{"formula": "Be6GeO8", "sg": "P-42m", "xc": "r2SCAN", "net spin moment [μ_B/atom]": 0.00}
{"formula": "VCaKO4", "sg": "Pna21", "case": "temperature: 300", "xc": "Boltzmann equation in PET-MAD, on a structure that the potential relaxed and DFT didn't", "avg. phonon linewidth/frequency (300 K, BTE, ML potential) [%]": 12.05}